Ir₂Zn₅ in C2/c, No. 15
functional: r2SCAN meta-GGA
volumetric mass density: 12.06 g/cc
decomposition energy ΔE_d (compound minus competing phases): 54 meV/atom
cohesive energy of the solid: 3.33 eV/atom
density of states at the Fermi level: 0.20 per eV per atom

Li₂MnN₂ in P-3m1, No. 164
functional: r2SCAN meta-GGA
volumetric mass density: 3.91 g/cc
decomposition energy ΔE_d (compound minus competing phases): -6 meV/atom

gamma-TeO₂
functional: r2SCAN meta-GGA
volumetric mass density: 5.58 g/cc
decomposition energy ΔE_d (compound minus competing phases): -64 meV/atom
cohesive energy of the solid: 3.71 eV/atom
experiment: TeO2 (P41212): cohesive energy = 241.8 kcal/mol; TeO2 (paratellurite, P41212): density = 6 g/cm³ (293 K)

Ba₂Ag₇ in R-3m, No. 166
functional: r2SCAN meta-GGA
volumetric mass density: 8.00 g/cc
decomposition energy ΔE_d (compound minus competing phases): 40 meV/atom
cohesive energy of the solid: 2.85 eV/atom
density of states at the Fermi level: 0.39 per eV per atom

CaLa2C in P-3m1
functional: r2SCAN meta-GGA
volumetric mass density: 4.31 g/cc
cohesive energy of the solid: 4.54 eV/atom

SrNiO₃ in P6₃22, No. 182
functional: r2SCAN+U
volumetric mass density: 4.70 g/cc
decomposition energy ΔE_d (compound minus competing phases): 70 meV/atom

Rb₂AgNbS₄ in Fddd, No. 70
functional: r2SCAN meta-GGA
volumetric mass density: 3.44 g/cc
decomposition energy ΔE_d (compound minus competing phases): -8 meV/atom
cohesive energy of the solid: 4.02 eV/atom

VCuAl₂ in P4/mmm, No. 123
functional: r2SCAN meta-GGA
volumetric mass density: 5.13 g/cc
decomposition energy ΔE_d (compound minus competing phases): -19 meV/atom
cohesive energy of the solid: 4.25 eV/atom
density of states at the Fermi level: 0.33 per eV per atom

Mg₄TeS₃ in Pm-3m, No. 221
functional: r2SCAN meta-GGA
volumetric mass density: 3.33 g/cc
decomposition energy ΔE_d (compound minus competing phases): 143 meV/atom
cohesive energy of the solid: 3.63 eV/atom

YRhSi in Pnma
functional: r2SCAN meta-GGA
volumetric mass density: 6.77 g/cc
decomposition energy ΔE_d (compound minus competing phases): -8 meV/atom
cohesive energy of the solid: 5.85 eV/atom
density of states at the Fermi level: 0.42 per eV per atom

Co₈ScO₄(PO₄)₃F₄ in P1, No. 1
functional: r2SCAN+U
volumetric mass density: 4.29 g/cc
decomposition energy ΔE_d (compound minus competing phases): 139 meV/atom

Hf₂₇Zr₂₆NbN₅₄ in P-1, No. 2
functional: r2SCAN meta-GGA
volumetric mass density: 10.46 g/cc
decomposition energy ΔE_d (compound minus competing phases): 51 meV/atom
cohesive energy of the solid: 7.32 eV/atom
density of states at the Fermi level: 0.30 per eV per atom